Simulation summary

Q: What does HSE06 ΔSCF on r2SCAN+rVV10 geometries give for a C atom (bonded to H and 2 C) of intact adsorbed acetylacetone (enol) on clean (1-102) face of Al2O3 in the alpha phase (coverage 0.82 per nm²) (remark: not checked against measurements; at best metastable, as a reacted form is lower)?
A: The C 1s XPS chemical shift vs. C bonded to H and 2 C in the free acetylacetone (Hacac) molecule is 0.77 eV.

Task: estimate the r2SCAN+rVV10 result for the etch step (*O)3Si(CH3) + HCl(g) → (*O)2SiCl(CH3) + *OH (HCl breaking the Si-O back bond) on low-cristobalite SiO2(101) with 4.9 Si–CH3 per square nanometre (1.63 nm² cell) (remark: charges from the smooth valence density).
Answer: atoms-in-molecules charge on the reacting oxygen atom in the transition structure -1.49 e, atoms-in-molecules charge on the reacting silicon atom in the transition structure 3.03 e, atoms-in-molecules charge on the reacting chlorine atom in the transition structure -0.77 e and atoms-in-molecules charge on the reacting hydrogen atom in the transition structure 0.67 e

Q: What does r2SCAN+rVV10 give for 2H-MoS2 (P63/mmc) with Ta on 3.12% of the Mo sites (5.8×10²⁰ cm⁻³) (bulk layered crystal, periodic array of neutral dopants, at the undoped r2SCAN+rVV10 lattice, site symmetry -6m2) (remark: not checked against measurements)?
A: The ⟨dNN⟩ around Ta is 2.438 Å, the displacement Δr of Ta relative to the host lattice site is 0.00 Å and the average nearest-neighbor distance of the replaced atom in the undoped crystal is 2.405 Å.

Task: estimate the HSE06 hybrid DFT result for a Pd dopant on a Hf site (Pd(Hf)) in monoclinic HfO2 [P2_1/c, No. 14] (charge -3, spin 1/2, about C1 symmetry, nucleus: O with 2 Hf at 1.95 to 2.02 Å and 1 Pd at 2.15 Å, 2.15 Å from the atom with the most spin).
Answer: PAW-sphere p spin population of the atom 0.036 electrons

Task: estimate the HSE06 hybrid DFT result for an O self-interstitial next to a Hf dopant on a Zr site (O(i)–Hf(Zr)) in m-ZrO2 (charge +1, spin 1/2, about C1 symmetry, nucleus: Zr with 7 O at 2.07 to 2.27 Å, 3.23 Å from the atom with the most spin) (remark: this charge is never the stable one; the isotropic part is numerically unsure by about 3 MHz; the isotropic part lacks core polarization).
Answer: ⁹¹Zr principal hyperfine coupling constant of smallest magnitude 2.41 MHz, A(⁹¹Zr) principal value (middle in magnitude) 3.43 MHz and A(⁹¹Zr) principal value (largest in magnitude) 3.53 MHz

Q: What does HSE06 on r2SCAN geometries give for a Ga atom (bonded to 4 O at 1.85 to 1.88 Å) in amorphous ternary oxide containing indium and gallium in a mole ratio of 1 to 5 (defect-free, quenched sample 3) (remark: such values missed their lab check; a learned potential made the glass)?
A: The C_Q (e²qQ/h) of ⁷¹Ga is -10.9 MHz.

Task: estimate the harmonic transition-state theory on rev-vdW-DF2 result for SiCl2* → SiCl* + Cl* on Rh(100) (remark: this method missed its lab check on barriers; the saddle is mainly another motion than the bond's breaking).
Answer: lg(k_fwd/s⁻¹) at 200 °C 10.4, lg(k_fwd/s⁻¹) at 300 °C 10.7, lg(k_fwd/s⁻¹) at 400 °C 11.0, log10 of the backward rate constant in site⁻¹ s⁻¹ at 300 °C and unit coverages -0.8 and log10 of the reactive sticking coefficient at 300 °C 0.0

Q: What does B3LYP-D4/C-PCM with no outer waters give for the neutral complex [Zr(C6H6NO6)(OH)(H2O)3] in water (dodecahedral, singlet, ligand bound by 1 amine N and 3 carboxyl O; ligand, in any protonation state: nitrilotriacetate)?
A: The shortest Zr–O bond distance to the ligand's carboxyl O is 2.146 Å, the longest Zr–O(carboxyl) bond length is 2.179 Å, the Zr–N(amine) distance is 2.474 Å, the Zr–OH distance is 2.011 Å, the shortest Zr–O(water) distance is 2.289 Å and the max. zirconium–water bond length r(Zr–Ow) is 2.379 Å.

Q: What does r2SCAN meta-GGA give for an In atom (bonded to 6 O; 3.06 Å from the defect) at interstitial H (charge +1; as a hydroxyl; nearest metals Ga at 2.5 Å, In at 2.6 Å, In at 2.9 Å, In at 3.0 Å and In at 3.1 Å) in amorphous In-Ga oxide (In:Ga = 3:1) (remark: such values missed their lab check, which had only other elements; a learned potential made the glass)?
A: The ¹¹⁵In quadrupole coupling C_Q (eQV_zz/h) is 108 MHz and the quadrupole asymmetry parameter η is 0.43.

Q: What does rev-vdW-DF2 give for an isolated In adatom on fully H-terminated diamond(111), one H per top C atom (remark: the same calculation in r2SCAN+rVV10 missed its lab check on barriers; a barrier under about 0.01 eV isn't resolved)?
A: The Ea for hopping along the fast-diffusion direction is 0.003 eV.

Task: estimate the GGA-PBEsol result for a lone Ni adatom at a square-microfaceted A step on Ag(111) (remark: the same calculation in r2SCAN+rVV10 missed its lab check on barriers; functionals disagree on its spin).
Answer: upper-terrace diffusion barrier (hopping) 0.083 eV, migration barrier along the step bottom, by hopping 0.558 eV, step-down diffusion barrier via the hopping mechanism, relative to the upper-edge site 0.729 eV, ESB for a descending hop (descent transition state relative to terrace transition state) 0.634 eV, energy barrier for an adatom at the upper step edge to descend by exchange with a step-edge atom 0.207 eV and Ehrlich–Schwoebel barrier for exchange (step-descent saddle energy minus terrace saddle energy) 0.112 eV

Q: What does HSE06 on r2SCAN geometries give for a Zn atom (with a share of the trapped electrons; neighbours O at 2.01, 2.05 and 2.17 Å; nearest metal In at 2.77 Å; 4.71 Å from the defect) at interstitial H (charge -1; as a hydroxyl; nearest metals Zn at 2.2 Å, In at 2.4 Å, In at 2.6 Å, Zn at 2.7 Å and Zn at 2.8 Å) in a-In–Ga–Zn–O with cation ratio In:Ga:Zn = 2:1:3 (remark: such values missed their lab check; a learned potential made the glass; it may ionize in a larger cell; metals trap two of the electrons, and in HSE06 such forms are almost never as stable as charge +1)?
A: The ⁶⁷Zn NQCC (C_Q) is 12.9 MHz and the quadrupole asymmetry parameter η is 0.81.

Task: estimate the r2SCAN+rVV10 result for Pca2₁ Hf0.5Zr0.5O2 ((101) film at 0% biaxial strain, one quasi-random Hf16Zr16O64 cell, lowest unconstrained path found for polarization reversal in 32 formula units) (remark: not checked against measurements).
Answer: ferroelectric switching barrier 57.3 meV per formula unit

Task: estimate the PBE0-D3(BJ)/SMD//B3LYP-D4 with 12 explicit outer waters result for [Ce(C3H3O4)(OH)(H2O)6]²⁺ = [Ce(C3H2O4)(OH)(H2O)4]⁺ + 2 H2O + H⁺ (aqueous) (ligand, in any protonation state: malonate) (remark: the same calculation in ωB97M-V/SMD missed its lab check; the method's mean absolute error on like measurements is 2.2 log units).
Answer: pKa (25 °C) -1.3

Q: What does r2SCAN with half a core hole give for an O atom (neighbours Ga at 1.83 Å (which has 4 O), In at 2.10 Å (5 O), In at 2.19 Å (6 O)) in a-In–Ga–Zn–O with cation ratio In:Ga:Zn = 10:1:1 (defect-free, quenched sample 7, 1 eV broadening, energy scale calibrated to ZnO's measured peak) (remark: not checked against measurements; a learned potential made the glass)?
A: The O K-edge XAS peak cross-section (1st of 2 peaks) is 1.19 Mb and the O K-edge absorption cross section at the 2nd of 2 peaks is 1.08 Mb.

Q: What does RPBE//r2SCAN+rVV10 give for the reaction Cu(acac)2 → Cu(acac)* + acac* (dissociative adsorption) on bare Al(111) (1.10 nm² cell) (remark: not checked against measurements)?
A: The E(product) − E(separated reactants) is -1.50 eV and the energy of reaction from isolated reactants to product, at the best site identified is -1.67 eV.